DFT results

At the rev-vdW-DF2 level, a neutral vacant S site (VS) (site 3 of 4) in GeSb2S4 in R3m (vs. pure elements, 28 atoms/cell) shows a defect formation energy of 1.75 eV. At the LDA level, SnCSi6 in P-42m shows a density of 3.425 g/cm³, a mean distance to the nearest neighbour of 2.139 Å, a mean distance from Sn to its 4 nearest neighbours of 2.485 Å and a mean distance from C to its 4 nearest neighbours of 1.988 Å.